Computed values

tetragonal Nb₄KO₅F [P4/mmm] by r²SCAN -> mass density 5.83 g cm⁻³, decomposition energy ΔEd (compound minus competing phases) -25 meV atom⁻¹, E_coh per atom 6.33 eV per atom, total DOS at the Fermi energy 0.18 per eV per atom
orthorhombic Pd₃CaSi₂ [Imma] by r²SCAN -> mass density 6.87 g cm⁻³, E_coh per atom 4.77 eV per atom, total DOS at the Fermi energy 0.35 per eV per atom